Calculations on the (100) surface of half-Heusler YPdBi [F-43m] (ending in half a plane of Pd over YBi) with r2SCAN yield a tensile surface stress τ averaged over in-plane directions of 0.7 N/m.
Calculations on the TiMoC<sub>2</sub>(10-14) surface [R-3m, no. 166] (outermost layer TiMoC<sub>2</sub>, subsurface TiMoC<sub>2</sub>) with r2SCAN yield a tensile surface stress τ averaged over in-plane directions of 3.2 N/m.
With r2SCAN, we obtain for the Y<sub>6</sub>Al<sub>2</sub>O(110) surface [Fm-3m, no. 225] (outermost layer half a plane of Y, subsurface Y<sub>2</sub>Al<sub>2</sub>O) a tensile surface stress τ averaged over in-plane directions of 1.0 N/m.
Calculations on the (001) surface of SrGa2Se4 [Cccm] (ending in half a plane of Sr over Se) with r²SCAN+rVV10 yield a tensile surface stress τ averaged over in-plane directions of -0.2 N/m.
Calculations on the Sc<sub>2</sub>S<sub>3</sub>(131) surface [C2/m, no. 12] (outermost layer Sc<sub>2</sub>S<sub>3</sub>, subsurface Sc<sub>2</sub>S<sub>3</sub>) with r2SCAN yield a tensile surface stress τ averaged over in-plane directions of 0.9 N/m.
With r²SCAN+rVV10, we obtain for the HgCd<sub>2</sub>S<sub>3</sub>(100) surface [Cmc2<sub>1</sub>, no. 36] (outermost layer CdS, subsurface HgS) a tensile surface stress τ averaged over in-plane directions of 0.3 N/m.
Calculations on the Ir<sub>3</sub>Si(101) surface [I4/mcm, no. 140] (outermost layer Ir, subsurface IrSi) with r2SCAN yield a tensile surface stress τ averaged over in-plane directions of 4.1 N/m.
With r2SCAN, we obtain for the (01-12) surface of Ca3Ag2Al7 [R-3m] (ending in AgAl2 over Ca) a tensile surface stress τ averaged over in-plane directions of 1.2 N/m.
Calculations on the ordered Mg<sub>0.5</sub>Cd<sub>0.5</sub>(101) surface [Pmma, no. 51] (outermost layer Cd, subsurface Mg) with r2SCAN yield a tensile surface stress τ averaged over in-plane directions of 1.1 N/m.
With r2SCAN, we obtain for the La<sub>5</sub>Zn<sub>2</sub>Sn(001) surface [I4/mcm, no. 140] (outermost layer half a plane of Sn, subsurface 2 La) a tensile surface stress τ averaged over in-plane directions of 1.1 N/m.
Calculations on the Y<sub>3</sub>ZnAl<sub>2</sub>(100) surface [P4/mmm, no. 123] (outermost layer half a plane of ZnAl<sub>2</sub>, subsurface 3 Y) with r2SCAN yield a tensile surface stress τ averaged over in-plane directions of 0.7 N/m.
With r2SCAN, we obtain for the PtSbSe(110) surface [P2<sub>1</sub>3, no. 198] (outermost layer Se, subsurface Pt<sub>2</sub>SbSe) a tensile surface stress τ averaged over in-plane directions of 2.0 N/m.
With r2SCAN, we obtain for the ErNiB<sub>4</sub>(211) surface [Pbam, no. 55] (outermost layer ErNiB<sub>4</sub>, subsurface ErNiB<sub>4</sub>) a tensile surface stress τ averaged over in-plane directions of 2.6 N/m.
Calculations on the L10 PtZn(001) surface [P4/mmm, no. 123] (outermost layer half a plane of Zn, subsurface Pt) with r2SCAN yield a tensile surface stress τ averaged over in-plane directions of 0.7 N/m.
Calculations on the distorted rutile MoO<sub>2</sub>(010) surface (outermost layer O, subsurface O and 2 Mo) with r2SCAN yield a tensile surface stress τ averaged over in-plane directions of -0.1 N/m.
With r2SCAN, we obtain for the (101) surface of PaP2 [P4/nmm] (ending in P over P and Pa) a tensile surface stress τ averaged over in-plane directions of 1.0 N/m.